According to HSE06, the Si vacancy (V_Si) in 4H-SiC (4H polytype, charge -3, spin 1/2, on the quasi-cubic site of Si, about Cs symmetry, nucleus: C with 4 Si at 1.87 to 1.91 Å, 3.15 Å from the atom with the most spin) (remark: rough, as it's sensitive to the k-mesh) has an isotropic HFCC for ¹³C of -4.33 MHz and a dipolar ¹³C hyperfine coupling constant T (A∥ = a_iso + 2T) of 2.32 MHz.

According to r²SCAN on HSE06 geometries, a substitutional Mg atom (Mg_C) in cubic diamond (C) (charge 0, spin 1, about C3v symmetry, nucleus: C with 4 C at 1.54 to 1.56 Å, 2.53 Å from the atom with the most spin, mean of 3 alike) (remark: in a test radical the isotropic part was over 25% off the all-electron value) has an isotropic HFCC for ¹³C of 3.87 MHz and a dipolar ¹³C hyperfine coupling constant T (A∥ = a_iso + 2T) of -0.64 MHz.